According to DFT-r2SCAN, YSc2Pd4In (space group R-3m) has a density of electronic states at ε_F of 0.52 per eV per atom.